Computed values

At the PET-OMat-S (machine-learned potential) level, ordered In₀.₆Ga₀.₄P₀.₂As₀.₈ (space group Imm2) (remark: without LO-TO splitting) shows a top zone-centre optical mode of 308 1/cm. At the DD-r2SCANH level, ordered Sc₀.₅Ga₀.₅N (space group C2/m) (at the lattice parameters of ScInN₂) shows a calculated energy band gap of 1.81 eV.